| crystal | space group | case | functional | computed maximum gap around the Fermi energy [eV] | computed HOMO-LUMO gap [eV] |
|---|---|---|---|---|---|
| orthorhombic Cd<sub>5</sub>STe<sub>5</sub>Zn | No. 25 | neutral S self-interstitial, 24 atoms/cell | r2SCAN | 1.127 | 1.127 |